Computed values

## ordered ZrCuGe0.5Si0.5Sb [#115], on the lattice of Zr2Cu2GeSiAs2
r2SCAN meta-GGA results
electrical resistivity at 300 K: 20.1 μΩ cm

## KSnFI2 [#11], +1.5% biaxial strain in the (001) plane
HSE06+D3(BJ) results
frequency of the lowest Γ-point optical mode (negative values denote imaginary frequencies): 40.40 cm⁻¹